## Nb2MoWS8, two-dimensional structure, biaxial in-plane strain ε = -1%
DFT-PBE results
ionization potential (IP): 5.88 eV

## InTe, two-dimensional structure, biaxial in-plane strain ε = +2%
DFT-HSE06 results
ionization potential (IP): 5.74 eV